| Compound | Symmetry | Case | Theory | Remark | Result | measured |
|---|---|---|---|---|---|---|
| delafossite PdCoO2 | R-3m | - | LDA | doubtful: it includes the strain energy of another functional's geometry | formation energy -1.19 eV per atom | - |
| orthorhombic Ni2InSb | Pmn21 | (100) surface plane, 3.8 Å thick film | PBE | - | work function 4.13 eV | - |
| trigonal Mg3STe2 | P3m1 | - | r2SCAN | - | calculated band gap 2.27 eV | - |
| galena (lead monosulfide) | Fm-3m | (001) surface plane, 9.0 Å thick film | r2SCAN | - | surface energy 0.30 J/m² | - |
| Zr3TiN2 | Amm2 | (010) surface, 7.7 Å film | r2SCAN | doubtful: it includes the strain energy of another functional's geometry | surface energy 2.30 J/m² | - |
| trigonal Pt3SSe5 | P3m1 | neutral oxygen interstitial defect, supercell of 36 atoms | LDA | - | density of states within about 0.4 eV of the Fermi level 0.224 states/eV per atom | - |
| monoclinic magnesium metagermanate (MgGeO3) | C2/m | - | PBE+D3(BJ) | doubtful: it includes the strain energy of another functional's geometry | formation energy -2.20 eV per atom | MgGeO3 (phase not stated): formation enthalpy = -1208.3 kJ/mol (298 K) |
| SnSi2CGe2 | Imm2 | - | PBEsol | - | density of states within about 0.2 eV of the Fermi level 0.025 states/eV per atom | - |
| monoclinic ordered Mg0.8Zn0.2O | C2/m | - | r2SCAN+rVV10 | - | mean electron effective mass 0.35 electron masses | - |
| hexagonal Th5Bi3 | P63/mcm | - | LDA | - | density of states within about 0.4 eV of the Fermi level 1.240 states/eV per atom | - |
| rhombohedral Ba2P | R-3m | - | PBEsol | - | volume 48.2 Å³ per atom | - |
| TaP | P-6m2 | (11-20) surface, 9.9 Å film | SCAN | - | work function 4.16 eV | - |
| Re3N | P-6m2 | (11-20) surface, 5.6 Å film | LDA | doubtful: it includes the strain energy of another functional's geometry | surface energy 4.08 J/m² | - |
| orthorhombic ordered Sc0.6Al0.4N | Immm | - | PBEsol | - | hole mass (harmonic mean over directions) 0.412 m_e | - |
| tetragonal BaSr3Al2Nb2O12 | I4mm | - | r2SCAN | - | formation energy -3.22 eV per atom | - |
| trigonal Zr2NbMn8Al | P3m1 | - | SevenNet-0 (machine-learned potential) | - | shear modulus (Hill average) 29.03 GPa; Young's modulus (Hill average) 82.40 GPa; elastic constant C11 212.5 GPa; elastic constant C12 150.3 GPa; elastic constant C13 145.3 GPa; elastic constant C33 223.2 GPa | - |
| rhombohedral Al2CTe | R3m | (11-20) surface plane, 7.3 Å thick film | PBEsol | - | ionization potential 4.72 eV | - |
| PtCdAl4 | R-3m | - | PET-OMat-S (machine-learned potential) | - | shear modulus (Hill average) 26.08 GPa; Young's modulus (Hill average) 71.01 GPa; elastic constant C11 126.2 GPa; elastic constant C12 69.15 GPa; elastic constant C13 64.75 GPa; elastic constant C33 118.9 GPa | - |
| orthorhombic Cd2ZnS2Se | Imm2 | (100) surface plane, 4.1 Å thick film | PET-OMat-S+D3(BJ) (machine-learned potential) | - | surface energy 0.46 J/m² | - |
| IrRhPt2O8 | Immm | - | PBE | - | net magnetic moment 0.05 μB per atom | - |
| trigonal zinc silicon nitride (ZnSiN2) | P3m1 | (11-20) surface plane, 9.2 Å thick film | PBE | - | ionization potential 5.14 eV | - |
| trigonal Ge5C | P3m1 | - | rSCAN | - | density of states within about 0.2 eV of the Fermi level 0.072 states/eV per atom | - |
| rhombohedral PbSnSe2 | R-3m | (11-20) surface plane, 4.3 Å thick film | PBE | - | ionization potential 4.69 eV | - |
| monoclinic Co6Pd | C2/m | (100) surface plane, 7.8 Å thick film | PBEsol | - | surface energy 2.95 J/m² | - |
| tetragonal niobium monohydride (NbH) | I4/mmm | (001) surface plane, 5.9 Å thick film | PBEsol | - | distance between the film's outermost nuclei 4.099 Å; shortest distance between two atoms 1.821 Å | - |
| rhombohedral gallium monosulfide (GaS) | R3m | 2D form, 1L | PBE+D3(BJ) | - | electron affinity 3.77 eV | - |
| Hf2ZrSeS5 | - | sheet | PBE | doubtful: it includes the strain energy of another functional's geometry | formation energy -1.61 eV per atom | - |
| orthorhombic TiW2 | Cmmm | (010) surface plane, 6.7 Å thick film | rev-vdW-DF2 | - | work function 4.78 eV | - |
| WMoTe4 | Pm | sheet, 1 layer | PBE | - | density of states within about 0.2 eV of the Fermi level 0.195 states/eV per atom | - |
| titanium disilicide (TiSi2) | - | slab cut parallel to the (100) plane, around 7 angstroms thick, outermost titanium swapped out for tantalum | PBEsol | - | mean distance to the nearest neighbour 2.463 Å; height between the outermost atoms 5.797 Å; distance from a replaced site to the nearest atom of the rest of the film 2.478 Å | - |
| w-BN | P63mc | (11-20) surface, 5.1 Å film | PBEsol | - | surface energy 2.48 J/m² | - |
| Sc3In2N5 | C2/m | (100) surface, 9.3 Å film | PET-OMat-S (machine-learned potential) | - | surface energy 2.12 J/m² | - |